Calculated properties

Crystal  Symmetry  System  Functional  Result
ordered Hf0.75Ti0.25C  No. 47  tantalum substitutional on titanium, 1 out of 4  DFT-PBEsol  DOS near EF (about ±0.4 eV) 0.162 states/eV per atom
ordered Hf0.5Zr0.5C  No. 166  molybdenum substitutional on zirconium, +1% biaxial strain in the (0001) plane (cubic {111}), 1 in 8 substituted  DFT-PBE  DOS near EF (about ±0.4 eV) 0.212 states/eV per atom
tungsten disilicide (WSi2)  No. 71  at a (100) biaxial strain of -0.5%  DFT-PBE  DOS near EF (about ±0.4 eV) 0.130 states/eV per atom
spinel-type Fe2AlO4  -  -  DFT-r2SCAN  DOS near EF (about ±0.4 eV) 0.347 states/eV per atom; spin polarization around the Fermi energy -100 %; largest on-site spin moment 3.920 μ_B
ordered TiSi0.75Ge0.25  No. 47  niobium substitutional on titanium (site 1 of 2), with 25% niobium  SCAN  DOS near EF (about ±0.4 eV) 0.532 states/eV per atom
SnSi5C4Ge2  No. 156  -  PBE+D3(BJ)  DOS near EF (about ±0.4 eV) 0.158 states/eV per atom
Si5C3Ge2  P3m1  -  DFT-PBE  DOS near EF (about ±0.4 eV) 0.223 states/eV per atom
TiCoNiSi6  P3m1  -  DFT-PBEsol  DOS near EF (about ±0.4 eV) 0.281 states/eV per atom
Zr2CN  P4/mmm  neutral C interstitial, 32-atom cell  DFT-PBE  DOS near EF (about ±0.4 eV) 0.256 states/eV per atom
SnSeTe  -  sheet  DFT-PBE  DOS near EF (about ±0.4 eV) 0.378 states/eV per atom
CSi5  No. 12  -  MS2  DOS near EF (about ±0.4 eV) 0.033 states/eV per atom
RuCuAl2  No. 123  silicon substitutional on aluminum, 1 out of 16  DFT-r2SCAN  DOS near EF (about ±0.4 eV) 0.272 states/eV per atom